{"formula": "the reaction Si3H8* + Cl* → SiH3SiH2SiH2* + HCl* on Si-terminated ZrSi2(021) (axes c < a < b)", "xc": "optB88-vdW//rev-vdW-DF2", "remark": "not checked against measurements; a pose with a barely broken bond is lower", "Δ_rE for separately adsorbed species [eV]": 0.65}
{"formula": "the reaction BC* → B* + C* on Si-terminated NbSi2(10-12)", "xc": "optB88-vdW//rev-vdW-DF2", "remark": "not checked against measurements", "Δ_rE for separately adsorbed species [eV]": 0.39}
{"formula": "amorphous Si3N4 with 4.3 F and 4.3 NH per nm²", "case": "etch step (*N)2SiF2 + CHF3(g) → (*N)SiF3 + *N(CHF2) (CHF3 breaking the Si-N back bond; once the site has reacted with 1 HF), at the Si that starts bonded to F at 1.58, F at 1.58, N at 1.72 and N at 1.74 Å, whose 1.72 Å bond breaks, 1.16 nm² cell", "xc": "HSE06-D3(BJ)//r2SCAN+rVV10", "remark": "not checked against measurements; its edge-sharing tetrahedra may be unusually reactive; one patch of a glass that a learned potential made; one site of one small amorphous model; the surface is metastable, as it has a lower form", "reaction energy from separated reactants to product [eV]": -0.60}
{"formula": "cyclo[C(CH2CH3)(SiI2)CHCHCHCH](ads) → cyclo[C(CH2CH3)(SiI)CHCHCHCH](ads) + I(ads) over Si-terminated NiSi2 (111)", "xc": "RPBE//rev-vdW-DF2", "remark": "not checked against measurements", "Δ_rE for separately adsorbed species [eV]": -0.65}
{"formula": "the reaction CHC* → CH* + C* on Al/Sc-terminated Al3Sc(111) precovered with 13.8 Al per nm²", "case": "1.16 nm² cell", "xc": "RPBE//rev-vdW-DF2", "remark": "not checked against measurements", "Δ_rE for separately adsorbed species [eV]": -0.76}
{"formula": "reaction Mo(N(CH3)2)2(NH3)* → Mo(HN(CH3)2)(N(CH3)2)(NH2)* on Mo/N-terminated β-Mo2N(001)", "xc": "rev-vdW-DF2", "remark": "this method puts whole depositions too far uphill", "Δ_rE for separately adsorbed species [eV]": -0.05}
{"formula": "a-SiO2 with an OH site density of 4.1 sites/nm²", "case": "reaction O-H* + Hf(MeCp)2Me(OMe) → O-Hf(MeCp)2(OMe)* + CH4 (Hf(MeCp)2Me(OMe) = methoxo(methyl)bis(methylcyclopentadienyl)hafnium), 1.45 nm² supercell", "xc": "r2SCAN+rVV10", "remark": "not checked against measurements; one patch of a glass that a learned potential made; the reference surface relaxed to a lower form; the slab has a lower form", "ΔE_rxn (separated reactants → separated products) [eV]": -2.88}
{"formula": "the reaction AlHCl* → AlCl* + H* on Al/Ni-terminated NiAl(110)", "xc": "optB88-vdW//rev-vdW-DF2", "remark": "this method puts whole depositions too far uphill", "Δ_rE for separately adsorbed species [eV]": -0.14}
{"formula": "cleavage of bromine from surface-bound SiBr3N(CH3)2, with SiBr2N(CH3)2 and Br both staying adsorbed, on TaSi2(10-12) terminated by silicon", "xc": "r2SCAN+rVV10//rev-vdW-DF2", "remark": "not checked against measurements", "Δ_rE for separately adsorbed species [eV]": -1.73}
{"formula": "CH3CNC(CH2)CH2* → CH2C(CH2)NCCH2* + H* on the Al-terminated θ-CuAl2(001) surface", "xc": "optB88-vdW//rev-vdW-DF2", "remark": "not checked against measurements; the surface itself rearranges", "Δ_rE for separately adsorbed species [eV]": 0.16}
{"formula": "Si0.5Ge0.5(100)-(2×1), with one H on each dimer atom", "case": "reaction Si-H* + SiMe3(NMe2) → Si-SiMe3* + HNMe2 (SiMe3(NMe2) = (dimethylamino)trimethylsilane), 1.22 nm² cell", "xc": "HSE06-D3(BJ)//r2SCAN+rVV10", "remark": "not checked against measurements; one random arrangement of the alloy", "reaction energy with the products still adsorbed, referenced to the separated reactants [eV]": -0.52, "ΔE_rxn (separated reactants → separated products) [eV]": -0.17, "desorption energy of the gaseous by-product [eV]": 0.35}
{"formula": "SiI2N(CH3)2(ads) → N(CH3)2(ads) + SiI2(ads) on TiSi(210) (Si termination, cell axes b < c < a)", "xc": "rev-vdW-DF2", "remark": "not checked against measurements; a bond is so stretched that an adsorbate may be little more than its pieces", "Δ_rE for separately adsorbed species [eV]": 0.15}
{"formula": "the reaction COH* → CO* + H* on Si-terminated hexagonal MoSi2(10-11)", "xc": "RPBE//rev-vdW-DF2", "remark": "not checked against measurements", "Δ_rE for separately adsorbed species [eV]": -1.03}
{"formula": "surface reaction SiH3CH2CHCH2* → SiH2CH2CHCH2* + H* on the Si-terminated IrSi(011) surface (axes b < a < c)", "xc": "r2SCAN+rVV10//rev-vdW-DF2", "remark": "not checked against measurements; a pose with a barely broken bond is lower", "Δ_rE for separately adsorbed species [eV]": -1.97}
{"formula": "the reaction CH3OH* → CH2OH* + H* on Mo(110) precovered with 2.7 CH2CHCH2 per nm²", "case": "1.12 nm² cell", "xc": "RPBE//rev-vdW-DF2", "remark": "not checked against measurements", "Δ_rE for separately adsorbed species [eV]": -0.06}
{"formula": "amorphous WO3 with 4.1 OH per nm² (a model of tungsten's native oxide)", "case": "reaction Ru(acac)2(CO)2 → Ru(acac)(CO)2* + acac* (Ru(acac)2(CO)2 = bis(acetylacetonato)dicarbonylruthenium), 1.46 nm² cell", "xc": "r2SCAN+rVV10", "remark": "not checked against measurements; one patch of a glass that a learned potential made", "reaction energy with the products still adsorbed, referenced to the separated reactants [eV]": -0.20}
{"formula": "TiN (100), bare", "case": "reaction APTES → C9H22NO3Si* + H* (by N-H scission, with the H going to the surface's N; APTES = (3-aminopropyl)triethoxysilane), 1.16 nm² supercell", "xc": "optB88-vdW//r2SCAN+rVV10", "remark": "not checked against measurements; the product is barely a minimum", "reaction energy with the products still adsorbed, referenced to the separated reactants [eV]": -1.39}
{"formula": "unpassivated Ir(111) surface", "case": "reaction Br* + H* → HBr (ligand's removal by adsorbed hydrogen; following HBr → Br* + H*), 1.02 nm² surface cell", "xc": "RPBE//r2SCAN+rVV10", "remark": "not checked against measurements", "energy of reaction to the separated products [eV]": 0.98, "ΔE_rxn (adsorbed products, before desorption) [eV]": 1.18, "desorption energy of the gaseous product [eV]": -0.20}
{"formula": "NH2NH(a) → NH2(a) + NH(a) on the tungsten (110) surface", "xc": "RPBE//rev-vdW-DF2", "remark": "not checked against measurements", "Δ_rE for separately adsorbed species [eV]": -2.35}
{"formula": "otherwise H-covered Si(001)-2×1, with one Sn atom in the nearest like top site that isn't bonded to the site", "case": "reaction Cl* + H* → HCl(g) (recombinative desorption) at neighbouring atoms of two dimers in one row (Si-Cl and Si-H), 2.36 nm² cell", "xc": "RPBE//r2SCAN+rVV10", "remark": "not checked against measurements", "energy of reaction to the separated products [eV]": 2.75}
{"formula": "a-HfO2 with an OH site density of 6.7 sites/nm²", "case": "reaction O-H* + PH2(tBu) → O-PH(tBu)* + H2 (PH2(tBu) = (tert-butyl)phosphine), 1.19 nm² supercell", "xc": "rev-vdW-DF2//r2SCAN+rVV10", "remark": "not checked against measurements; one patch of a glass that a learned potential made", "energy of the separated products relative to the separated reactants, with surface annealing [eV]": -0.44}
{"formula": "amorphous HfSiO4", "case": "reaction Hf-O + HCl → Hf-Cl + H-O of one molecule with one Hf-O bond, at one 1.99 Å bond picked for a low transition state, with the attacked Hf bonded to 5 O, and the leaving O to 1 Si and 1 Hf at an angle of 109° to the bond", "xc": "r2SCAN+rVV10", "remark": "this method missed its lab check on reaction energies; a learned potential made the glass; other bonds change too; the search is unsure in glasses with a metal; the attacked bond doesn't fully break", "ΔE_rxn (vs. free molecule + empty glass, negative = favourable) [eV]": -0.83}
{"formula": "the reaction Ti(N(CH3)2)2Cl* + Al(CH3)2Cl2* → Ti(N(CH3)2)2(CH3)Cl* + Al(CH3)Cl2* on Al-terminated Al3Ti(110)", "xc": "rev-vdW-DF2", "remark": "this method puts whole depositions too far uphill", "Δ_rE for separately adsorbed species [eV]": -0.25}
{"formula": "clean (111) facet of Cu", "case": "reaction HfCp(NMe2)3 → C11H22HfN3* + H* (by C-H scission; HfCp(NMe2)3 = (cyclopentadienyl)tris(dimethylamido)hafnium) at a full inhibitor layer of CF3COOH (bound by CF3COOH → C2O2F3* + ½ H2; 6.1 per nm²), less one molecule per cell,, 1.48 nm² supercell", "xc": "optB88-vdW//r2SCAN+rVV10", "remark": "not checked against measurements; a product has no bond to the surface, and might desorb; the inhibitors move aside, over an unknown barrier", "reaction energy with the products still adsorbed, referenced to the separated reactants [eV]": -1.83}